hybrid DFT (HSE06) predicts that CsRbO (No. 166) has a net magnetization of 0.0 Bohr magnetons per atom.
DFT (r2SCAN) predicts that BaLaInO4 (No. 4) has a density of 6.57 g/cm3, a formation energy ΔEcp relative to the most competing phases of 32 meV atom⁻¹ and a cohesive energy of 5.61 eV/atom.
DFT (r2SCAN) predicts that Pt2AuGa4Al2 (P-3m1) has a net magnetization of 0.0 Bohr magnetons per atom.
DFT (r2SCAN) gives Bi2SiO5 (P-1) a heat of formation of -2.0 eV/atom.